First-principles data

formula, space group, system, functional, result
W2IrCo, "P4/mmm, no. 123", on the lattice of W2IrRh, r²SCAN, "in-plane ρλ product 7.674 10⁻¹⁶ Ω m²; bulk resistivity × MFP, c direction 13.81 10⁻¹⁶ Ω m²"
BaRh2Zn, "R-3m, no. 166", -, GGA-PBEsol, "in-plane ρλ product 21.67 10⁻¹⁶ Ω m²; bulk resistivity × MFP, c direction 183.4 10⁻¹⁶ Ω m²; Poisson's ratio (Hill) 0.333"
Hf2WAg, P4/mmm, -, r²SCAN, "in-plane ρλ product 11.31 10⁻¹⁶ Ω m²; bulk resistivity × MFP, c direction 11.00 10⁻¹⁶ Ω m²"
ZrPdGe, "P63mc, no. 186", -, GGA-PBEsol, "in-plane ρλ product 36.77 10⁻¹⁶ Ω m²; bulk resistivity × MFP, c direction 35.57 10⁻¹⁶ Ω m²; Poisson's ratio (Hill) 0.305; polycrystalline P-wave velocity 5.256 km s⁻¹; aggregate shear-wave velocity VS 2.784 km s⁻¹; Debye characteristic temperature from elastic data 358.3 K"
La2NiAg, "P4/mmm, no. 123", -, r²SCAN, "in-plane ρλ product 9.646 10⁻¹⁶ Ω m²; bulk resistivity × MFP, c direction 11.02 10⁻¹⁶ Ω m²"
ScZr2Al, "P4/mmm, no. 123", -, GGA-PBEsol, "in-plane ρλ product 15.74 10⁻¹⁶ Ω m²; bulk resistivity × MFP, c direction 14.59 10⁻¹⁶ Ω m²; Poisson's ratio (Hill) 0.268; polycrystalline P-wave velocity 5.554 km s⁻¹; aggregate shear-wave velocity VS 3.127 km s⁻¹; Debye characteristic temperature from elastic data 379.9 K"
Zn3Ga, "R-3m, no. 166", -, r²SCAN, "in-plane ρλ product 6.221 10⁻¹⁶ Ω m²; bulk resistivity × MFP, c direction 9.594 10⁻¹⁶ Ω m²"
YIr2GeP, "I4mm, no. 107", -, GGA-PBEsol, "in-plane ρλ product 20.17 10⁻¹⁶ Ω m²; bulk resistivity × MFP, c direction 11.63 10⁻¹⁶ Ω m²; Poisson's ratio (Hill) 0.288; polycrystalline P-wave velocity 5.106 km s⁻¹; aggregate shear-wave velocity VS 2.784 km s⁻¹; Debye characteristic temperature from elastic data 364.9 K"
BaSc2Y, P4/mmm, -, r²SCAN, "in-plane ρλ product 12.73 10⁻¹⁶ Ω m²; bulk resistivity × MFP, c direction 37.32 10⁻¹⁶ Ω m²"
BaMg2Cu, "R3m, no. 160", -, r²SCAN, "in-plane ρλ product 13.40 10⁻¹⁶ Ω m²; bulk resistivity × MFP, c direction 22.75 10⁻¹⁶ Ω m²"
YNiAs, "P-6m2, no. 187", -, r²SCAN, "in-plane ρλ product 16.73 10⁻¹⁶ Ω m²; bulk resistivity × MFP, c direction 15.95 10⁻¹⁶ Ω m²"
Rh2PdAl, I4/mmm, on the lattice of Rh2PdSn, r²SCAN, "in-plane ρλ product 9.635 10⁻¹⁶ Ω m²; bulk resistivity × MFP, c direction 12.07 10⁻¹⁶ Ω m²"